At the r2SCAN meta-GGA level, NiTaTi$_2$ [Ama2, No. 40] shows an E$_f$ of -0.2 eV atom⁻¹.
At the r2SCAN+SOC level, WC-type tantalum(III) nitride (applied [1$\bar{1}$00]–[11$\bar{2}$0] shear of +2.25%) shows a N(E) within ~0.2 eV of E$_F$ of 0.019 states/eV per atom.